Buckingham (force field) predicts that anatase titanium dioxide (space group I41/amd) (-1.2% uniaxial deformation along [001]) has a strain energy per atom of 0.868 meV atom⁻¹ and a tension-positive uniaxial stress of -2.049 GPa.
rigid-ion Morse (force field) predicts that MgZn3O4 (space group P3m1) (+1.5% uniaxial deformation along [0001]) has a strain energy per atom of 0.748 meV atom⁻¹ and a tension-positive uniaxial stress of 1.425 GPa.